LDA gives MoNbS4 (P-6m2) (remark: doubtful: it includes the strain energy of another functional's geometry) an E_f of -1.14 eV atom⁻¹. AM05+SOC predicts that MoSiC2 (P63mc) (remark: doubtful: it includes the strain energy of another functional's geometry) has an E_f of 0.33 eV atom⁻¹. MACE-MPA-0+D3(BJ) (machine-learned potential) gives InGaP₂ (P3m1, No. 156) (-4.5% biaxial strain in (0001), no Poisson relaxation) a lowest Γ-point phonon frequency excluding acoustic modes (imaginary reported as negative) of 34.84 cm-1. mBJ gives Sc₂YAl₂N₅ (C2/m, No. 12) a mh* (harmonic average over directions) of 0.495 m_0. PBE gives zinc-blende ZnSe (F-43m) (-4.5% biaxial strain in the (001) plane) a lowest Γ-point phonon frequency excluding acoustic modes (imaginary reported as negative) of 205.0 cm-1. rev-vdW-DF2 predicts that 1T-chromium disulfide (-1.2% strain applied along the [1-100] axis) has a net magnetic moment μ of 0.68 Bohr magnetons per atom. PBE predicts that Ru₂NiAl (Fm-3m, No. 225) (at a pressure of 6 GPa) has a DOS within ~0.2 eV of EF of 1.093 states/eV per atom and a ⟨vF⟩ of 2.810 10⁵ m/s. PBEsol gives SnSiO4 (P2) (+1.5% uniaxial strain along [010]) a maximum first-shell Sn–neighbour separation r_max of 1.951 Å and an average transverse strain of -0.198 %. PBE gives HfZr2TiN4 (Pmm2) (Pmm2 order with 46% unlike pairs) (remark: doubtful) a relative energy taking the Pmm2 atomic ordering with 62% unlike-species pairs as zero of -10.12 meV per atom. PBEsol gives WMoS3Se (P3m1) (-1.5% uniaxial strain along [0001]) a calculated band-gap energy of 0.61 eV. PBEsol gives LuAlO3 (R3c) (-0.8% biaxial strain in the (0001) plane) a calculated band-gap energy of 5.22 eV. LDA gives Sn₄C₉Si₃ (P3m1, No. 156) a volume of 12.5 Å³ per atom.